DFT results

Calculations on lithium aluminum sulfide (LiAlS2) in P-4m2 with r²SCAN+rVV10 yield a volume of 19.3 Å³ per atom.

Calculations on Y3Pd2 in R-3 with r2SCAN yield a volume of 24.5 Å³ per atom.